Calculated properties

BLYP run on MnPd3Pt2 (space group C2) (remark: not the ground state; doubtful: it includes the strain energy of another functional's geometry) finished: energy relative to the composition-weighted average of MnPt5 and MnPd5 in their C2/m forms = -26.60 meV atom⁻¹